Simulation summary

crystal & system & theory & remark & result \\
\hline
SiO2 on Si(001) & Si dangling bond (backed by three Si, a centre of the Pb family) near the interface, 0.9 Å into the Si from interface 1, total charge 0, reaction: Si-Cl + H2O → Si-OH + HCl & HISS & one path at one site in one model; more than one step, with one saddle converged; not checked against measurements & transition-state energy relative to the isolated neutral passivated site and gas-phase H$_{2}$O 1.60 eV \\
trivalent silicon center bonded to one Si and two O atoms near the interface in SiO$_{2}$-covered Si$_{0.75}$Ge$_{0.25}$(110) strained to match Si & 1.4 Å into the amorphous SiO2 from interface 1, total charge 0, reaction: Si-Cl + H2O → Si-OH + HCl & DFT-r2SCAN & one path at one site in one model; a higher saddle may be missing; not checked against measurements & transition-state energy relative to the isolated neutral passivated site and gas-phase H$_{2}$O 0.76 eV \\
near-interface Si dangling bond with three Si back-bonds at HfO$_{2}$/Si(001) & 0.7 Å into the Si from interface 2, the lower (001) face of Si against HfO2, total charge 0, reaction: Si-H + H2O → Si-OH + H2 & HISS & one path at one site in one model; an end point may not be fully relaxed; more than one step, with one saddle converged; not checked against measurements & transition-state energy relative to the isolated neutral passivated site and gas-phase H$_{2}$O 0.28 eV \\
SiO$_{2}$ on biaxially strained Si$_{0.5}$Ge$_{0.5}$(001) (in-plane lattice constant of Si) & Si dangling bond (backed by two Si and one Ge, a centre of the Pb family) near the interface, 0.9 Å into the Si0.5Ge0.5 from interface 1, total charge 0, reaction: Si-H + H2O → Si-OH + H2 & r²SCAN+rVV10 & one path at one site in one model; not checked against measurements & transition-state energy relative to the isolated neutral passivated site and gas-phase H$_{2}$O 1.15 eV; energy of the final state with respect to the neutral passivated site alone and a free H$_{2}$O molecule -0.69 eV \\